Simulation summary

According to r2SCAN+D3(BJ), the (010) face of Ba₆PN₂ (space group C2/m) (8.2 Å film) has a workfunction of 2.10 eV.
Experiment gives TaSi2 (P6222) a work function of 4.71 eV (298 K). According to HSEsol, the (112̄0) face of C40 tantalum disilicide (space group P6₄22) (3.2 Å film) has a workfunction of 4.47 eV.